When Sr2GeO4 in No. 40 (-2% (010) biaxial strain) is calculated with PBEsol, the atomic volume is 15 A^3/atom.
In the lab, MgGeO3 (R-3) shows a longitudinal speed of sound of 7.97 km/s (ilmenite structure, polycrystal) and a transverse speed of sound of 4.21 km/s (ilmenite structure, polycrystal). We ran r²SCAN on ilmenite-type MgGeO3 and found that its single-crystal elastic constant C44 is 94.59 GPa, its maximum zone-centre phonon frequency ω_max of the modelled cell is 713.4 1/cm, its Poisson's ratio νH in the Hill approximation is 0.258, its polycrystalline longitudinal elastic wave velocity vl is 8.250 km/s, its polycrystalline shear wave velocity is 4.712 km/s and its ΘD (elastic) is 731.2 K.
When YSF in No. 62 is calculated with M08-SO, the calculated energy gap is 6.4 eV.
We ran LDA on Ni3AgN in No. 221 (-3% (001) biaxial strain) and found that its calculated energy gap is 0.0 eV.
We ran SCAN on NbPtGa in F-43m and found that its calculated minimum direct band gap is 0.865 eV.
We ran SevenNet-l3i5 (machine-learned potential) on W3Rh2Pt in No. 156 (remark: doubtful: the cell is unstable against strain in DFT) and found that its polycrystalline shear modulus in the Voigt-Reuss-Hill approximation is 71.00 GPa, its Young's modulus E in the Hill approximation is 195.8 GPa, its single-crystal elastic constant C11 is 365.3 GPa, its single-crystal elastic constant C12 is 214.9 GPa, its single-crystal elastic constant C13 is 191.7 GPa and its single-crystal elastic constant C33 is 516.5 GPa.
We ran SG4 on Cu2CdSiS2Te2 in No. 42 (at p = 2 GPa) and found that its calculated minimum direct band gap is 0.435 eV.
When MgCd2SeTe2 in No. 8 (at p = 8 GPa) is calculated with LDA, the calculated minimum direct band gap is 1.203 eV.
When BaLaHf2O5 in No. 123 is calculated with r²SCAN, the phonon-induced electrical resistivity parallel to the basal plane at room temperature is 57.53 μΩ cm, the c-axis resistivity due to electron-phonon scattering at room temperature is 1547 μΩ cm and the average distance an electron travels between collisions at room temperature is 6.319 nm.
As measured, unstrained AuZn3 (primitive cubic, Pm-3n) has a band gap of 0 eV (a metal, no gap). We ran HSE12s on AuZn3 in P63/mmc (on the lattice of PdZn3) and found that its calculated energy gap is 0.0 eV.
When Li2Ta3Nb3O16 in C2 is calculated with r²SCAN+D3(BJ) (remark: doubtful: it includes the strain energy of another functional's geometry), the ΔE_mix vs. C2/c LiTa3O8 and C2/c LiNb3O8 is 0.419 meV/atom.
We ran r²SCAN on BaSnHgO2Cl2 in No. 8 and found that its electron effective mass is 1.04 m₀.